{"formula": "Si4C3Ge", "sg": "I-42m", "case": "at 7.5 GPa", "xc": "r²SCAN", "calculated lowest direct bandgap [eV]": 0.325}